HSE06 ΔSCF on r2SCAN+rVV10 geometries predicts that a Hf atom (in C9H17HfN2O3; bonded to 2 N and 5 C, and to 2 O of the surface) of the adsorbed product of the step O-Hf(C5H5)(NMe2)2* + O3 → O-Hf(C5H5)(NMe2)(NMeCH2-OOOH)* (earlier: HfCp(NMe2)3 binds at O-H and loses NMe2 as HNMe2) on hydroxylated monoclinic HfO2(-111), with 2.3 terminal OH and 2.3 bridging OH per nm² (coverage 0.76 per nm²) (remark: its lab check passed, but had no case like this; the product may have lower forms; less sure for a transition metal in a compound) has a Hf 4f7/2 relative binding energy (substrate line set to zero) of -0.14 eV.